[ωB97M-V//ωB97X-D3(BJ)] gas-phase ion-pair formation e⁻ + Mo(acac) → Mo⁺ + acac⁻ + e⁻, acac: acetylacetonato (remark: not checked against measurements; a ground state's spin is unsure): reaction threshold energy from thermochemistry at 0 K = 7.33 eV
[PBE0-D3(BJ)//ωB97X-D3(BJ)] gas-phase dissociative ionization e⁻ + SiMe2(CF3) → SiMe(CF3)⁺ + CH3 + 2 e⁻ (remark: not checked against measurements): reaction threshold energy from thermochemistry at 0 K = 11.52 eV
[r2SCAN-D4//ωB97X-D3(BJ)] gas-phase dissociative ionization e⁻ + TiF4(thf) → TiF3(thf)⁺ + F + 2 e⁻, thf: tetrahydrofuran (remark: not checked against measurements): reaction threshold energy from thermochemistry at 0 K = 12.07 eV
[ωB97M-V//ωB97X-D3(BJ)] the gas-phase dissociative ionization e⁻ + AlMe(SiMe3) → Al(SiMe3) + CH3⁺ + 2 e⁻ (remark: not checked against measurements): reaction threshold energy from thermochemistry at 0 K = 11.87 eV
[B2GP-PLYP-D3(BJ)//ωB97X-D3(BJ)] electron-attachment-induced fragmentation of vapor-phase MnOBr₂ into MnBr₂⁻ and neutral O (remark: not checked against measurements; spin-contaminated): reaction threshold energy from thermochemistry at 0 K = 0.26 eV
[CCSD(T)//ωB97X-D3(BJ)] dipolar dissociation (DD) channel e⁻ + Sn(SH)₄ → [SH]⁻ + [Sn(SH)₃]⁺ + e⁻ (gas phase) (remark: not checked against measurements): reaction threshold energy from thermochemistry at 0 K = 7.84 eV
[PBE0-D3(BJ)//ωB97X-D3(BJ)] Cr⁺ + OH + 2e⁻ product channel in the electron ionization of gas-phase Cr(OH) (remark: not checked against measurements): reaction threshold energy from thermochemistry at 0 K = 10.53 eV
[PBE0-D3(BJ)//ωB97X-D3(BJ)] electron-impact dissociative attachment of CCl₃Br gas forming CCl₂Br and Cl⁻ (remark: not checked against measurements): reaction threshold energy from thermochemistry at 0 K = -0.74 eV
[B2GP-PLYP-D3(BJ)//ωB97X-D3(BJ)] gas-phase dissociative ionization e⁻ + InMe(NMe3) → In(NMe3) + CH3⁺ + 2 e⁻ (remark: not checked against measurements): reaction threshold energy from thermochemistry at 0 K = 12.01 eV
[ωB97M-V//ωB97X-D3(BJ)] gas-phase dissociative electron attachment e⁻ + MoMeF5 → MoMeF4⁻ + F (remark: not checked against measurements): reaction threshold energy from thermochemistry at 0 K = 0.27 eV
[r2SCAN-D4//ωB97X-D3(BJ)] gas-phase dissociative electron attachment e⁻ + Co(allyl)(CO) → Co(CO)⁻ + allyl (remark: not checked against measurements): reaction threshold energy from thermochemistry at 0 K = 1.69 eV
[B2GP-PLYP-D3(BJ)//ωB97X-D3(BJ)] gas-phase dissociative electron attachment e⁻ + YCl2(NEtMe) → YCl(NEtMe) + Cl⁻ (remark: not checked against measurements): reaction threshold energy from thermochemistry at 0 K = 1.85 eV
[r2SCAN-D4//ωB97X-D3(BJ)] the gas-phase ion-pair formation e⁻ + CrOBr → CrBr⁺ + O⁻ + e⁻ (remark: not checked against measurements; an electronic state is unsure): reaction threshold energy from thermochemistry at 0 K = 11.96 eV
[r2SCAN-D4//ωB97X-D3(BJ)] the gas-phase dissociative electron attachment e⁻ + Ru(PhEt)(cod) → Ru(PhEt)⁻ + cod, PhEt: ethylbenzene, cod: 1,5-cyclooctadiene (remark: not checked against measurements): reaction threshold energy from thermochemistry at 0 K = 3.24 eV
[B2GP-PLYP-D3(BJ)//ωB97X-D3(BJ)] formation of the SiHBr⁺/Cl⁻ ion pair in electron collisions with free SiHClBr molecules (remark: not checked against measurements): reaction threshold energy from thermochemistry at 0 K = 8.72 eV
[CCSD(T)//ωB97X-D3(BJ)] formation of the loosely bound complex CF₂ClCF₂⁻ and a free F atom by DEA to C₂F₅Cl in the gas phase, parent molecule: chloropentafluoroethane (remark: not checked against measurements): reaction threshold energy from thermochemistry at 0 K = 2.85 eV
[CCSD(T)//ωB97X-D3(BJ)] gas-phase ion-pair formation e⁻ + SiF2(OEt) → SiF(OEt)⁺ + F⁻ + e⁻ (remark: not checked against measurements): reaction threshold energy from thermochemistry at 0 K = 10.54 eV
[B2GP-PLYP-D3(BJ)//ωB97X-D3(BJ)] the gas-phase ion-pair formation e⁻ + RuCl2(CO) → RuCl(CO)⁺ + Cl⁻ + e⁻ (remark: not checked against measurements): reaction threshold energy from thermochemistry at 0 K = 8.44 eV
[ωB97M-V//ωB97X-D3(BJ)] gas-phase dissociative electron attachment e⁻ + nPrCHO → CH2CHO + C2H5⁻, parent molecule: butanal (remark: not checked against measurements): reaction threshold energy from thermochemistry at 0 K = 3.70 eV
[ωB97M-V//ωB97X-D3(BJ)] the gas-phase dissociative ionization e⁻ + Al(vinyl) → Al + C2H3⁺ + 2 e⁻ (remark: not checked against measurements): reaction threshold energy from thermochemistry at 0 K = 11.94 eV
[ωB97M-V//ωB97X-D3(BJ)] gas-phase dissociative ionization e⁻ + Mo(O)MeCl → MoMeCl + O⁺ + 2 e⁻ (remark: not checked against measurements): reaction threshold energy from thermochemistry at 0 K = 20.33 eV
[r2SCAN-D4//ωB97X-D3(BJ)] electron-induced heterolytic cleavage MoO₂H₂ → MoO₂H⁺ + H⁻ with isomerization of the cation in the gas phase (remark: not checked against measurements): reaction threshold energy from thermochemistry at 0 K = 10.62 eV
[B2GP-PLYP-D3(BJ)//ωB97X-D3(BJ)] gas-phase dissociative ionization e⁻ + InMe(NHtBu) → InMe + NHtBu⁺ (rearranged) + 2 e⁻ (remark: not checked against measurements): reaction threshold energy from thermochemistry at 0 K = 6.31 eV
[PBE0-D3(BJ)//ωB97X-D3(BJ)] the gas-phase dissociative ionization e⁻ + CF3C≡CH → CF3 + C2H⁺ + 2 e⁻, parent molecule: 3,3,3-trifluoropropyne: reaction threshold energy from thermochemistry at 0 K = 16.71 eV